Computed values

r²SCAN+rVV10 run on Cu3 Ga1 Te4 (space group #31) finished: free path beyond which half of the heat is carried at 300 K by the Boltzmann equation in r2SCAN = 107.4 nm, share of the heat-carrying phonons' scattering that is by four-phonon collisions at 300 K by the Boltzmann equation in r2SCAN = 19.7 %
r²SCAN run on Fe1 Mg1 O4 (space group #63) finished: free path beyond which half of the heat is carried at 300 K by the Boltzmann equation in r2SCAN = 23.2 nm, share of the heat-carrying phonons' scattering that is by four-phonon collisions at 300 K by the Boltzmann equation in r2SCAN = 8.6 %, share of the lattice thermal conductivity in r2SCAN at 300 K that is left in grains of 50 nm = 62.9 %
r²SCAN run on H1 O8 Se2 Tl1 U1 (space group #14) finished: free path beyond which half of the heat is carried at 300 K by the Boltzmann equation in r2SCAN = 9.8 nm, share of the heat-carrying phonons' scattering that is by four-phonon collisions at 300 K by the Boltzmann equation in r2SCAN = 29.9 %
r²SCAN run on pyrite-type PbO2 (space group Pa-3) finished: free path beyond which half of the heat is carried at 300 K by the Boltzmann equation in r2SCAN = 8.2 nm, share of the heat-carrying phonons' scattering that is by four-phonon collisions at 300 K by the Boltzmann equation in r2SCAN = 15.0 %, rise in the lattice thermal conductivity in r2SCAN at 300 K with one isotope of each element = 0.1 %
r²SCAN+rVV10 run on 1T-PtSe2 (space group P-3m1) finished: free path beyond which half of the heat is carried at 300 K by the Boltzmann equation in r2SCAN = 86.9 nm, share of the heat-carrying phonons' scattering that is by four-phonon collisions at 300 K by the Boltzmann equation in r2SCAN = 4.2 %
r²SCAN run on O4 Pt1 V1 (space group #109) finished: free path beyond which half of the heat is carried at 300 K by the Boltzmann equation in r2SCAN = 81.5 nm, share of the heat-carrying phonons' scattering that is by four-phonon collisions at 300 K by the Boltzmann equation in r2SCAN = 4.2 %
r²SCAN run on In2 O4 Sr1 (space group #14) finished: free path beyond which half of the heat is carried at 300 K by the Boltzmann equation in r2SCAN = 4.6 nm, share of the heat-carrying phonons' scattering that is by four-phonon collisions at 300 K by the Boltzmann equation in r2SCAN = 25.7 %
r²SCAN run on Hf2 In1 N1 (space group #194) finished: free path beyond which half of the heat is carried at 300 K by the Boltzmann equation in r2SCAN = 41.6 nm, share of the heat-carrying phonons' scattering that is by four-phonon collisions at 300 K by the Boltzmann equation in r2SCAN = 13.1 %, rise in the lattice thermal conductivity in r2SCAN at 300 K with one isotope of each element = 5.65 %
r²SCAN+rVV10 run on Mo1 O5 P1 (space group #85) finished: free path beyond which half of the heat is carried at 300 K by the Boltzmann equation in r2SCAN = 42.9 nm, share of the heat-carrying phonons' scattering that is by four-phonon collisions at 300 K by the Boltzmann equation in r2SCAN = 6.9 %
r²SCAN run on barium tetragermanate-type BaSi4O9 (space group #150) finished: free path beyond which half of the heat is carried at 300 K by the Boltzmann equation in r2SCAN = 20.2 nm, share of the heat-carrying phonons' scattering that is by four-phonon collisions at 300 K by the Boltzmann equation in r2SCAN = 5.0 %
r²SCAN run on Fe1 O6 Sb1 Y1 (space group #5) finished: free path beyond which half of the heat is carried at 300 K by the Boltzmann equation in r2SCAN = 34.8 nm, share of the heat-carrying phonons' scattering that is by four-phonon collisions at 300 K by the Boltzmann equation in r2SCAN = 3.1 %
r²SCAN run on Cr1 Ge1 O4 (space group #109) finished: free path beyond which half of the heat is carried at 300 K by the Boltzmann equation in r2SCAN = 66.1 nm, share of the heat-carrying phonons' scattering that is by four-phonon collisions at 300 K by the Boltzmann equation in r2SCAN = 2.2 %, rise in the lattice thermal conductivity in r2SCAN at 300 K with one isotope of each element = 2.47 %
r²SCAN+rVV10 run on Ga2BiAs (space group I-42d) finished: free path beyond which half of the heat is carried at 300 K by the Boltzmann equation in r2SCAN = 309.2 nm, share of the heat-carrying phonons' scattering that is by four-phonon collisions at 300 K by the Boltzmann equation in r2SCAN = 10.2 %
r²SCAN+rVV10 run on Br1 S1 Sc1 (space group #59) finished: free path beyond which half of the heat is carried at 300 K by the Boltzmann equation in r2SCAN = 13.7 nm, share of the heat-carrying phonons' scattering that is by four-phonon collisions at 300 K by the Boltzmann equation in r2SCAN = 13.6 %
r²SCAN run on CdIn4Sb4Se (space group R3m) finished: free path beyond which half of the heat is carried at 300 K by the Boltzmann equation in r2SCAN = 168.8 nm, share of the heat-carrying phonons' scattering that is by four-phonon collisions at 300 K by the Boltzmann equation in r2SCAN = 18.9 %
r²SCAN run on low cordierite Mg2Al4Si5O18 finished: free path beyond which half of the heat is carried at 300 K by the Boltzmann equation in r2SCAN = 77.2 nm, share of the heat-carrying phonons' scattering that is by four-phonon collisions at 300 K by the Boltzmann equation in r2SCAN = 8.6 %
r²SCAN run on As2 Ca1 Mn2 (space group #164) finished: free path beyond which half of the heat is carried at 300 K by the Boltzmann equation in r2SCAN = 27.6 nm, share of the heat-carrying phonons' scattering that is by four-phonon collisions at 300 K by the Boltzmann equation in r2SCAN = 6.6 %
r²SCAN run on Cr1 O6 Te1 Y1 (space group #163) finished: free path beyond which half of the heat is carried at 300 K by the Boltzmann equation in r2SCAN = 51.2 nm, share of the heat-carrying phonons' scattering that is by four-phonon collisions at 300 K by the Boltzmann equation in r2SCAN = 2.7 %
r²SCAN run on Cu3 S1 Te2 (space group #63) finished: free path beyond which half of the heat is carried at 300 K by the Boltzmann equation in r2SCAN = 19.5 nm, share of the heat-carrying phonons' scattering that is by four-phonon collisions at 300 K by the Boltzmann equation in r2SCAN = 19.8 %
r²SCAN run on Cu1 F6 Ni1 (space group #148) finished: free path beyond which half of the heat is carried at 300 K by the Boltzmann equation in r2SCAN = 12.0 nm, share of the heat-carrying phonons' scattering that is by four-phonon collisions at 300 K by the Boltzmann equation in r2SCAN = 5.2 %
r²SCAN run on CaAl2O4 (space group P21/c) finished: free path beyond which half of the heat is carried at 300 K by the Boltzmann equation in r2SCAN = 14.7 nm, share of the heat-carrying phonons' scattering that is by four-phonon collisions at 300 K by the Boltzmann equation in r2SCAN = 12.0 %
r²SCAN run on Si1 Te1 Y2 (space group #166) finished: free path beyond which half of the heat is carried at 300 K by the Boltzmann equation in r2SCAN = 42.8 nm, share of the heat-carrying phonons' scattering that is by four-phonon collisions at 300 K by the Boltzmann equation in r2SCAN = 13.5 %, rise in the lattice thermal conductivity in r2SCAN at 300 K with one isotope of each element = 5.8 %
r²SCAN+rVV10 run on InGeAs (space group Imm2) finished: free path beyond which half of the heat is carried at 300 K by the Boltzmann equation in r2SCAN = 255.9 nm, share of the heat-carrying phonons' scattering that is by four-phonon collisions at 300 K by the Boltzmann equation in r2SCAN = 12.5 %
r²SCAN+rVV10 run on Bi8Te3 (space group R-3m) finished: free path beyond which half of the heat is carried at 300 K by the Boltzmann equation in r2SCAN = 16.6 nm, share of the heat-carrying phonons' scattering that is by four-phonon collisions at 300 K by the Boltzmann equation in r2SCAN = 22.0 %, rise in the lattice thermal conductivity in r2SCAN with dispersion forces at 300 K with one isotope of each element = 0.28 %
r²SCAN run on In8SbAs7 (space group F-43m) finished: free path beyond which half of the heat is carried at 300 K by the Boltzmann equation in r2SCAN = 363.4 nm, share of the heat-carrying phonons' scattering that is by four-phonon collisions at 300 K by the Boltzmann equation in r2SCAN = 17.0 %, rise in the lattice thermal conductivity in r2SCAN at 300 K with one isotope of each element = 0.22 %
r²SCAN run on Y3CoO6 (space group Cmc21) finished: free path beyond which half of the heat is carried at 300 K by the Boltzmann equation in r2SCAN = 32.4 nm, share of the heat-carrying phonons' scattering that is by four-phonon collisions at 300 K by the Boltzmann equation in r2SCAN = 6.1 %
r²SCAN run on AgZnMn4Se8 (space group F-43m) finished: free path beyond which half of the heat is carried at 300 K by the Boltzmann equation in r2SCAN = 50.6 nm, share of the heat-carrying phonons' scattering that is by four-phonon collisions at 300 K by the Boltzmann equation in r2SCAN = 9.3 %
r²SCAN run on O7 Ru1 Y3 (space group #20) finished: free path beyond which half of the heat is carried at 300 K by the Boltzmann equation in r2SCAN = 17.3 nm, share of the heat-carrying phonons' scattering that is by four-phonon collisions at 300 K by the Boltzmann equation in r2SCAN = 20.4 %
r²SCAN run on Ir1 O12 Sc6 (space group #148) finished: free path beyond which half of the heat is carried at 300 K by the Boltzmann equation in r2SCAN = 51.8 nm, share of the heat-carrying phonons' scattering that is by four-phonon collisions at 300 K by the Boltzmann equation in r2SCAN = 15.5 %
r²SCAN+rVV10 run on Pd2 Te3 Tl1 (space group #164) finished: free path beyond which half of the heat is carried at 300 K by the Boltzmann equation in r2SCAN = 34.5 nm, share of the heat-carrying phonons' scattering that is by four-phonon collisions at 300 K by the Boltzmann equation in r2SCAN = 11.4 %
r²SCAN+rVV10 run on As3 In5 Sn1 Te1 (space group #1) finished: free path beyond which half of the heat is carried at 300 K by the Boltzmann equation in r2SCAN = 173.6 nm, share of the heat-carrying phonons' scattering that is by four-phonon collisions at 300 K by the Boltzmann equation in r2SCAN = 16.7 %
r²SCAN+rVV10 run on As7 Ge4 In1 Rb2 (space group #8) finished: free path beyond which half of the heat is carried at 300 K by the Boltzmann equation in r2SCAN = 14.5 nm, share of the heat-carrying phonons' scattering that is by four-phonon collisions at 300 K by the Boltzmann equation in r2SCAN = 12.0 %